DFT results

[HSE06] Ag2PbCl4 [C2/m]: calculated energy band gap = 3.93 eV
[MACE-MPA-0 (machine-learned potential)] Sb3GaN4 [P3m1]: bulk elastic modulus = 88 GPa
[r²SCAN] monoclinic InTaO4, +1% strain applied along the [010] axis: distance from tantalum to the furthest atom in its first coordination sphere = 2.132 angstrom, average transverse strain = -0.318 %
[vdW-DF-cx] Sr2HfO4 [Pbam], +3% biaxial strain parallel to (001), zero out-of-plane strain: calculated minimum direct energy gap = 3.432 eV